- an isolated pair of neutral P and Br atoms, lowest electronic state found, head-on collision, by centre-of-mass energy: scalar-relativistic MP2 (remark: not checked against measurements) r_min at 1 eV 1.700 Å, r_min at 3 eV 1.629 Å, r_min at 10 eV 1.479 Å, r_min at 30 eV 1.277 Å, r_min at 100 eV 1.000 Å, r_min at 300 eV 0.736 Å
- freestanding (100)-oriented film of rocksalt AlN (Fm-3m, 5 cation layers thick), bare: r²SCAN+rVV10 (remark: not checked against measurements) average Bader charge on the cations of cation plane 1, counting inwards from the surface (mean of the two sides) 2.44 e, average Bader charge on the cations of cation plane 2, counting inwards from the surface (mean of the two sides) 2.47 e, average Bader charge on the cations of cation plane 3, counting inwards from the surface (mean of the two sides) 2.47 e